DFT results

Q: What does MS1 give for the (010) facet of Sc2Te3 (scandium sesquitelluride) (space group P2_1/m) (6.1 Å film) (remark: doubtful: it includes the strain energy of another functional's geometry)?
A: The surface energy per unit area is 0.6 J m⁻².

Q: What does HSE give for the Cs2MnF2Cl4(100) surface (space group I4/mmm) (10.3 Å film)?
A: The mean nearest-neighbor separation is 2.387 Å, the separation of the film's two opposite outermost atomic planes is 10.08 Å and the minimum distance between any two atoms is 1.792 Å.

Q: What does PET-OMAD-S (machine-learned potential) give for the BaAg5Ga2(010) surface (space group Immm) (11.3 Å film)?
A: The surface energy per unit area is 0.9 J m⁻².

Task: estimate the PBEsol+DMFT result for the O_N defect (site 1 of 5) in Hf3TiN4 (space group C2/m) (1 in 24).
Answer: largest long-lived d-shell local moment in the paramagnetic state 0.213 μ_B and instantaneous d-shell moment (maximum over sites) 1.480 μ_B

Q: What does HSE give for the (110) surface of FeCo2 (space group C2/m) (3.4 Å film) (remark: doubtful)?
A: The vacuum work function is 4.0 eV.

Task: estimate the HSE result for the Pd_i^{0} defect in SrPd2SiAs (space group I4mm) (25-atom cell, from the pure elements) (remark: doubtful: it includes the strain energy of another functional's geometry).
Answer: E_f 1.3 eV

Task: estimate the PET-OMAD-S (machine-learned potential) result for the V_Zn^{0} defect in Mg5Ag4Zn (space group P4/mmm) (40-atom cell, from the pure elements).
Answer: E_f 0.5 eV

Q: What does PBEsol+DMFT give for the Ti6Ga2C(111) surface (space group Fm-3m) (9.4 Å film)?
A: The largest long-lived d-shell local moment in the paramagnetic state is 0.368 μ_B, the instantaneous d-shell moment (maximum over sites) is 1.643 μ_B and the quasiparticle mass enhancement 1/Z is 1.289.

Task: estimate the HSE result for the Br_S defect in Y4SeS2 (space group R-3m) (1 in 8).
Answer: substitutional energy 2.5 eV

Task: estimate the DSH result for the Bi_Ge defect in thortveitite-type scandium digermanate (space group C2/m) (1 in 6) (remark: doubtful).
Answer: calculated widest gap in the density of states around EF 3.353 eV

Task: estimate the LDA result for the (101) surface of MgY8S4 (space group I4/m) (11.0 Å film).
Answer: electronic density of states near the Fermi level (within about 0.2 eV) 0.910 states/eV per atom

Q: What does HSE give for Sc6Sb3AsSe2 (space group C2/m)?
A: The calculated electronic band gap is 0.0 eV.

Q: What does HSE give for the Pb3CdSeTe3(010) surface (space group Cm) (8.8 Å film)?
A: The calculated electronic band gap is 1.5 eV.

Q: What does GGA-PBEsol give for CaPbS2 (space group P4/mmm)?
A: The bulk elastic modulus is 60 GPa.

Q: What does r²SCAN give for HfCoGe (space group Pnma)?
A: The electronic density of states near the Fermi level (within about 0.4 eV) is 0.654 states/eV per atom.

Q: What does PET-MAD-S 1.6 (machine-learned potential) give for Hf2CSe (space group P6_3/mmc)?
A: The lowest zone-center optical phonon frequency (negative if imaginary) is 70.06 cm⁻¹.

Q: What does GGA-PBEsol give for the Y_Sc^{0} defect (site 2 of 4) in YSc4AlN6 (space group Cm) (24-atom cell, from the pure elements)?
A: The E_f is 1.1 eV.

Q: What does vdW-DF2 give for the (110) surface of Ti5Pd3 (space group P4/mmm) (8.2 Å film) (remark: doubtful: it includes the strain energy of another functional's geometry)?
A: The surface energy per unit area is 1.7 J m⁻².

Task: estimate the SevenNet-0 (machine-learned potential) result for Pt substituting for Pd (site 1 of 2) in Hf5Pd3 (space group P4/mmm) (1 in 12).
Answer: substitutional energy -0.8 eV

Task: estimate the GGA-PBEsol result for Cu substituting for Ni (site 2 of 5) in MnFe5CoNi5 (space group P4mm) (20% Cu).
Answer: lattice parameter along the a axis 2.454 Å, c-axis lattice parameter 21.32 Å, average distance from the dopant site to its 12 nearest neighbors 2.516 Å and per-atom volume change ΔV/V0 0.826 %

Q: What does SG4 give for the I_S defect in LaCu2Bi2S2O4 (space group C2/m) (1 in 8) (remark: doubtful: it includes the strain energy of another functional's geometry)?
A: The substitutional energy is -0.4 eV.

Task: estimate the GGA-PBEsol result for the Pd_Ni defect in Fe2Ir9Ni (space group P4/mmm) (1 in 4) (remark: doubtful: the cells may be in different spin or electronic states, so their differences needn't come from the stated change).
Answer: net spin magnetisation per cell 5.08 μ_B

Q: What does r²SCAN give for the Mn2Pd6Ag(100) surface (space group C2/m) (8.2 Å film) (remark: not the ground state)?
A: The electronic density of states near the Fermi level (within about 0.2 eV) is 0.611 states/eV per atom, the electron spin polarization in an energy window around EF is -20.71 % and the maximum atom-resolved spin moment is 4.398 μ_B.

Task: estimate the vdW-DF-C09 result for the SrLa2(10-11) surface (space group P-3m1) (9.3 Å film).
Answer: surface energy per unit area 1.0 J m⁻²

Task: estimate the vdW-DF3-opt1 result for NiAuSn4 (space group P4/mmm).
Answer: calculated electronic band gap 0.0 eV

Task: estimate the r2SCAN-L result for Hf5ZrC2N4 (space group P-3m1).
Answer: electronic density of states near the Fermi level (within about 0.4 eV) 0.253 states/eV per atom

Task: estimate the r²SCAN result for the MnRhSb(110) surface (space group F-43m) (6.4 Å film).
Answer: net spin moment 1.5 μB per atom

Task: estimate the r²SCAN result for the Ti4CuBi2(101) surface (space group I4/mcm) (8.7 Å film).
Answer: calculated electronic band gap 0.0 eV

Task: estimate the WC result for the (111) surface of Rb2RuI6 (space group Fm-3m) (19.1 Å film) (remark: doubtful: it includes the strain energy of another functional's geometry).
Answer: surface energy per unit area 0.1 J m⁻²

Task: estimate the r²SCAN result for the Ag_Mo defect in cubic perovskite BaMoO3 (space group Pm-3m) (1 in 8).
Answer: lattice parameter along the a axis 4.081 Å, average distance from the dopant site to its 6 nearest neighbors 2.235 Å and per-atom volume change ΔV/V0 3.282 %

Task: estimate the MS0 result for the ThAu2Si2(100) surface (space group I4/mmm) (4.3 Å film).
Answer: vacuum work function 4.3 eV

Q: What does r²SCAN give for TaZn7 (space group Fm-3m)?
A: The electronic density of states near the Fermi level (within about 0.4 eV) is 0.295 states/eV per atom.